Simulation summary

Q: What does PBEsol give for Sc2Ga2SiO8 (C2/m)?
A: The heat of formation is -2.8 eV atom⁻¹.

Q: What does PBE give for RuCoAl2 (P4/mmm) (remark: doubtful: it includes the strain energy of another functional's geometry)?
A: The heat of formation is -0.6 eV atom⁻¹.

Task: estimate the PET-OMAD-S (machine-learned potential) result for Au4InSn (R3).
Answer: heat of formation -0.1 eV atom⁻¹

Task: estimate the LDA result for Ca3Cl2Ga2O5 (I4/mmm).
Answer: heat of formation -2.8 eV atom⁻¹

Q: What does r²SCAN give for TiGe2 (titanium digermanide) (I4/mmm)?
A: The heat of formation is -0.2 eV atom⁻¹.

Task: estimate the RPBE+D3 result for CdO2Sn (P4mm) (remark: doubtful: it includes the strain energy of another functional's geometry).
Answer: heat of formation -1.0 eV atom⁻¹

Task: estimate the PBEsol result for Hg5S4Se (Cm) (remark: doubtful).
Answer: heat of formation -0.2 eV atom⁻¹

Q: What does rev-vdW-DF2 give for Bi2I2SbTa (P-6m2) (remark: doubtful: it includes the strain energy of another functional's geometry)?
A: The heat of formation is 0.1 eV atom⁻¹.

Q: What does PBE give for InBPSb (Pmm2)?
A: The heat of formation is 0.2 eV atom⁻¹.

Task: estimate the PET-MAD-S 1.6 (machine-learned potential) result for GeSnS3Se (P3m1) (remark: doubtful: it includes the strain energy of another functional's geometry).
Answer: heat of formation -0.3 eV atom⁻¹

Task: estimate the r²SCAN result for Cd5S2SeTe2 (R3m).
Answer: heat of formation -0.7 eV atom⁻¹

Q: What does PBE+D3(BJ) give for AsIn2P (R3m) (remark: doubtful: it includes the strain energy of another functional's geometry)?
A: The heat of formation is -0.2 eV atom⁻¹.

Task: estimate the LDA result for Co2NiSi3V3 (P3m1) (remark: doubtful: it includes the strain energy of another functional's geometry).
Answer: heat of formation -0.3 eV atom⁻¹

Q: What does MACE-MPA-0 (machine-learned potential) give for CdMgSe4Zn2 (P3m1)?
A: The heat of formation is -0.8 eV atom⁻¹.

Q: What does r2SCAN+rVV10 give for AsGaSe2Te (R3m)?
A: The heat of formation is -0.2 eV atom⁻¹.

Task: estimate the PET-OMat-S (machine-learned potential) result for Fe2MnNi3 (C2/m).
Answer: heat of formation 0.0 eV atom⁻¹

Q: What does PBEsol give for HfN2Zr (C2/m)?
A: The heat of formation is -1.9 eV atom⁻¹.

Task: estimate the WC result for O9Pb3SnZr2 (Cmmm).
Answer: heat of formation -2.2 eV atom⁻¹

Q: What does PBE give for Ca2F6Pb (P-3m1)?
A: The heat of formation is -3.6 eV atom⁻¹.

Task: estimate the PBE result for Al4CoIrNi2 (Pmmm) (remark: doubtful: it includes the strain energy of another functional's geometry).
Answer: heat of formation -0.7 eV atom⁻¹

Task: estimate the PET-OMat-S (machine-learned potential) result for C2GeSn3 (Imm2).
Answer: heat of formation 0.6 eV atom⁻¹

Q: What does optB88-vdW give for MoNi3Pt2Si6 (P4mm)?
A: The heat of formation is -0.3 eV atom⁻¹.

Task: estimate the PBEsol result for SnGe5N8 (R-3m) (remark: doubtful: it includes the strain energy of another functional's geometry).
Answer: heat of formation -0.1 eV atom⁻¹

Task: estimate the r2SCAN+rVV10 result for Hf3O8Ti (P-4m2).
Answer: heat of formation -3.8 eV atom⁻¹